An N atom (in C16H41HfN4; bonded to H, 2 C and Hf) of reacted Hf(NEt2)4 (turned into C16H41HfN4 (with H from the slab, on O)) on hydroxylated monoclinic HfO2(-111), with 2.3 terminal OH and 2.3 bridging OH per nm² (coverage 0.57 per nm²) was studied in HSE06 ΔSCF on r²SCAN+rVV10 geometries (remark: its lab check passed, but had no case like this; other products may be lower), where its N 1s core-level binding energy (CLBE, from the surface's pre-adsorption vacuum level, aligned to one measured peak) equals 404.39 eV.

Within ωB97X-D3(BJ), the transition state of the gas-phase protolysis Ir(hfac)(CO)2 + HI → IrI(CO)2 + Hhfac (singlet path, step 1 of 2; Hhfac: hexafluoroacetylacetone (enol), hfac: hexafluoroacetylacetonate) is found to have an imaginary frequency magnitude of 189 cm⁻¹, an Ir–H bond length (additional bond between the reactants) of 1.69 Å, an order of the additional iridium-hydrogen bond between the two reacting species from Mayer analysis of 0.45 and a sum of Hirshfeld charges on the atoms of the first reactant of 0.11 e.

Within binary-encounter-Bethe (BEB) theory on Hartree-Fock orbitals with an ωB97M-V threshold, gaseous CoCp(NCMe) (name: (acetonitrile)(cyclopentadienyl)cobalt) (remark: not checked against measurements; a ground state's spin is unsure) is found to have a peak electron-impact total ionization cross section (TICS) of 19.2 Å² and an electron ionization (EI) cross-section peak energy of 84 eV.

Within B2GP-PLYP-D3(BJ)//ωB97X-D3(BJ), electron-impact dissociative ionization of gaseous PdH(hfac) to neutral PdH and a rearranged hfac⁺ cation, with 2 electrons leaving (hfac: hexafluoroacetylacetonato) (remark: not checked against measurements) is found to have an Eth (thermochemical, 0 K) of 13.03 eV.

A defect pair of a substitutional Zn impurity at the Ga site and a substitutional F impurity at the O site in beta-Ga2O3 [C2/m] (charge 0, on the O site with 3 Ga at 1.84 to 1.94 Å and the Ga site with 4 O at 1.84 to 1.87 Å, atom: Zn with 3 O at 1.87 to 1.90 Å and 1 F at 2.09 Å, part of the defect) was studied in HSE06 ΔSCF on r²SCAN geometries (remark: such values missed their lab check, which had only other elements), where its Zn 2p core-level binding energy shift relative to substitutional Zn on the Ga site in charge state -1 equals 1.01 eV.

interstitial O near SiO2 on Si-strained Si0.75Ge0.25(001) (3.7 Å into the amorphous SiO2 from interface 2, bonded to 1 O + 1 Si at charge 0, bonded to 2 Si at charge -2, Fermi level at the VBM of Si0.75Ge0.25, against O2 molecules) was studied in r2SCAN (remark: one site in one model; its depth differs with its charge; not checked against measurements), where its defect formation energy in charge state -1 equals 0.89 eV.

gaseous GeMe (name: methylgermanium) was studied in G0W0@ωB97X-D3(BJ)//ωB97X-D3(BJ) (remark: not checked against measurements), where its negative of the energy of occupied level 7 relative to vacuum, counted from the highest, degenerate levels grouped equals 22.4 eV.

A defect pair of a H interstitial defect and a substitutional P impurity at the Si site in HfSiO4 [I41/amd] (charge -1, spin 1/2, about C1 symmetry, nucleus: Si with 4 O at 1.63 to 1.64 Å, 3.32 Å from the atom with the most spin) was studied in PBEsol on HSE06 geometries (remark: this charge is never the stable one; the isotropic part lacks core polarization), where its isotropic hyperfine interaction with the ²⁹Si nucleus equals -0.27 MHz and its ²⁹Si dipolar hyperfine coupling T (A∥ = a_iso + 2T) equals -1.27 MHz.

4H-SiC (P63mc) with a substitutional V concentration of 1.3×10²¹/cm³ (2.78% of C lattice sites) (periodic array of neutral dopants, site beside 4 Si (hexagonal), at the undoped r2SCAN lattice, site symmetry m) was studied in r2SCAN (remark: not checked against measurements; another form is close in energy, and other methods may prefer it), where its mean lattice strain Δa/a on cell relaxation equals 0.408 %, its strain along the c axis if the cell were allowed to relax equals 0.735 %, its in-plane lattice strain (⊥ c) on relaxing the cell equals 0.245 %, its ratio of linear lattice strain to dopant concentration, ε/N equals 3.04 Å³ and its calculated lattice-strain component of ΔEg upon doping equals -0.024 eV.

An ordered monolayer of the thiol C18H38S (R-SH → RS* + ½ H2, R = octadecyl) on bare β-Mo2N-type tetragonal W2N(001) (grafting density 3.64 molecules/nm², 2 per simulation cell) was studied in BEEF-vdW on rev-vdW-DF2 geometries (remark: not checked against measurements), where its work function Φ of the uncoated substrate equals 4.18 eV.

the gas-phase dissociative ionization e⁻ + VH(OEt)3 → VH(OEt)2 + OEt⁺ (rearranged) + 2 e⁻ was studied in B2GP-PLYP-D3(BJ)//ωB97X-D3(BJ) (remark: not checked against measurements), where its Eth (thermochemical, 0 K) equals 9.81 eV.

Within r²SCAN+rVV10, a free-standing (010) film of 10 cation layers cut from θ (C2/m) Al2O3 (indexed on a 11.8 × 2.9 × 5.6 Å cell, with 6 H2O taken up on each face per 64 Å² cell) (remark: not checked against measurements; sensitive to the arrangement of H; the k-mesh can miss a band edge) is found to have an average bulk-based EA of the two surfaces of 0.22 eV.

Within r²SCAN+rVV10, the ligand transfer O* + PF5 → O-PF4* + F*, which hands F to a top Si atom (originally bonded to 4 O) on amorphous SiO2 with 1.4 free OH per nm² (lateral cell area of 1.45 nm²) (remark: one patch of a glass that a learned potential made; the site is in a strained three-membered ring; the surface is metastable, as it has a lower form) is found to have a ZPVE correction to the activation barrier from the adsorbed state of 0.00 eV, a zero-point energy correction to the transition-state energy, relative to the separated reactants of 0.03 eV and a ZPE correction to E_ads before reaction of 0.03 eV.

the reaction Ir(acac)3* → Ir(CH3C(O)CC(CH3)O)(acac)2* + H* on Ir(211) precovered with 5.5 NH per nm² (1.82 nm² cell, acac: acetylacetonate) was studied in rev-vdW-DF2 (remark: this method missed its lab check on clean surfaces' barriers; the layer rearranges into a higher form than its reference, and a lower one may exist; the search may have missed a lower arrangement of the layer; any barrier to entering the layer is left out), where its transition-state energy relative to the gas-phase reactant equals -0.42 eV.

the gas-phase dissociative ionization e⁻ + Mo(NMe2) → Mo + NMe2⁺ (rearranged) + 2 e⁻ was studied in ωB97M-V//ωB97X-D3(BJ) (remark: not checked against measurements), where its Eth (thermochemical, 0 K) equals 7.94 eV.

An In atom (neighbours O at 2.10, 2.11, 2.17, 2.27 and 2.35 Å; H at 1.89 Å; nearest metal Ga at 3.16 Å; 1.89 Å from the defect) at an O vacancy holding one H (charge +1; as H on metal; the missing O was bonded to 3 In and 1 Ga; nearest metals In at 2.2 Å, In at 2.2 Å, In at 2.2 Å, Ga at 2.3 Å and Ga at 4.0 Å) in amorphous In-Ga oxide (In:Ga = 2:1) was studied in HSE06 ΔSCF on r²SCAN geometries (remark: not checked against measurements; a learned potential made the glass; without the cell's charged background, about 0.2 eV higher per unit of positive charge), where its In 3d chemical shift in binding energy, referenced to the average of all In sites in the defect-free film equals 0.02 eV.

Mo at the Σ5 (310)[001] symmetric tilt grain boundary in bcc W (substituting for W, 1.26 solute atoms per nm²) was studied in PBEsol with spin–orbit coupling + Landauer transport (remark: the same calculation in r2SCAN missed its lab check on pure metals' clean boundaries; may not be converged), where its change in specific resistance relative to the clean grain boundary equals -0.020 fΩ m², its specific resistance (resistance × area) equals 1.22 fΩ m², its mean electron reflection probability equals 49.5 % and its Landauer–Büttiker conductance per unit area equals 0.4070 ×10¹⁵ S/m².

Mn on Ga's site next to O on N's site in wurtzite GaN [P63mc] (charge +1, spin 2, about Cs symmetry, nucleus: Ga with 4 N at 1.94 to 1.98 Å, 3.13 Å from the atom with the most spin, mean of 2 alike) was studied in HSE06, where its nuclear quadrupole coupling constant (NQCC) of gallium-69 equals 10.3 MHz, its nuclear quadrupole coupling asymmetry η equals 0.55, its N↑ − N↓ in the atom's Voronoi cell equals 0.002 electrons and its s-orbital spin population in the atom's PAW sphere equals 0.002 electrons.

Within HSE06, a substitutional Al impurity at the Si site in ZrSiO4 [I41/amd] (charge +1, spin 1, about C2 symmetry, nucleus: O with 1 Al at 1.79 Å and 2 Zr at 2.23 to 2.38 Å, with the most spin, mean of 2 alike) (remark: a lower, rearranged state exists) is found to have a smallest-magnitude principal value of the ¹⁷O hyperfine tensor of 37.5 MHz, a principal component of A(¹⁷O) with the second-largest magnitude of 39.7 MHz, a largest-magnitude principal value of the ¹⁷O hyperfine tensor of -148 MHz and a core spin-polarisation contribution to A_iso(¹⁷O) of 53.2 MHz.

A defect pair of a substitutional N atom and a substitutional Ga atom in diamond-cubic Ge (at the measured lattice, charge -1, spin 1/2, about C3v symmetry, nucleus: Ga with 1 N at 2.14 Å and 3 Ge at 2.48 Å, part of the defect, 3.4 Å from the atom with the most spin) was studied in r²SCAN on HSE06 geometries (remark: the cell is far too small for this state; sensitive to the k-mesh; rough, as it's sensitive to the k-mesh; the isotropic part lacks core polarization; in a test radical the isotropic part was over 25% off the all-electron value), where its isotropic hyperfine parameter a(⁶⁹Ga) equals -14.9 MHz and its axial hyperfine coupling constant b of ⁶⁹Ga (with A∥ = a + 2b) equals 5.43 MHz.

the transition state of the gas-phase ligand exchange Ru(Me-amd)2(CO)2 + AlCl3 → Ru(Me-amd)Cl(CO)2 + Al(Me-amd)Cl2 (singlet path, step 1 of 2; Me-amd: N,N'-dimethylacetamidinate) was studied in ωB97X-D3(BJ), where its Al-N bond distance (bond that forms during the reaction) equals 1.89 Å and its Al-N MBO (bond formed on reaction) equals 0.73.

Within LAK on r²SCAN geometries, an O atom (bonded to 1 In, 1 Ga and 1 Zn; 2.43 Å from the defect) at an O vacancy holding one H (charge -1; as H on metal; the missing O was bonded to 2 In, 1 Ga and 1 Zn; nearest metals Zn at 1.8 Å, Ga at 2.0 Å, In at 2.2 Å, In at 2.6 Å and In at 3.3 Å) in amorphous In-Ga-Zn oxide (In:Ga:Zn = 3:2:1) (remark: such values missed their lab check; a learned potential made the glass; it may ionize in a larger cell; metals trap two of the electrons, and in HSE06 such forms are almost never as stable as charge +1; includes a lasting rearrangement of the glass) is found to have a nuclear quadrupole coupling constant C_Q of ¹⁷O of 3.43 MHz.

Within DD-r²SCAN + one-dimensional multiphonon theory with HSE06 coupling, a substitutional Cl atom in diamond (C) (total spin moment of 2 μB in the +1 charge state and 3 μB in the 0 charge state) (remark: the spin is unsure; from an extrapolated curve; other routes probably dominate; such values missed their lab check badly, and real capture can be far faster) is found to have a direct MPE electron capture cross section at room temperature (initial charge +1) of 3.9e-23 cm².

a free-standing (-111) film of 6 cation layers cut from monoclinic (P21/c) Hf0.5Zr0.5O2 (Hf and Zr in alternate planes, with 2 H2O taken up on each face, doped with 1 La for Hf and 1 interstitial H per 44 Å² cell, dopants in the outermost cation layer at the face with the higher vacuum level before doping) was studied in LDA on r²SCAN+rVV10 geometries (remark: the same calculation in r2SCAN+rVV10 missed its lab check), where its segregation energy relative to the film center (negative if favorable) equals -1.351 eV per La.